crystal	symmetry	case	theory	remark	result
Hf₂VS₄Se₂	-	free-standing 2D crystal	LDA	-	magnetic moment per atom 0.12 μB/atom
trigonal GaIn₂N₃	P3m1	-	r2SCAN	-	calculated E_g (direct) 0.374 eV
Cd2SeTe	R3m	+2% biaxial strain in the (0001) plane	PBE	without LO-TO splitting	highest phonon wavenumber at q = 0 (without LO–TO splitting) 161 cm-1
cubic CaVO₃	-	at 2.5 GPa	PBEsol	-	magnetic moment per atom 0.06 μB/atom
B2 ruthenium aluminide	-	-0.5% biaxial strain in the (111) plane	PET-MAD-S 1.6 (machine-learned potential)	-	lowest zone-centre optic mode frequency (negative when imaginary) 318.4 cm-1
cubic MgPb₂TeO₆	Fm3̄m	-0.75% biaxial strain in the (001) plane	AM05	-	calculated bandgap 2.67 eV
tetragonal CdSnO₂	P4mm	-	rev-vdW-DF2	-	direction-averaged hole mass m_h (harmonic mean) 0.725 m_e
tetragonal Cs₂ZrBrI₅	I4mm	-	LDA	-	mean atomic volume 38.5 A^3/atom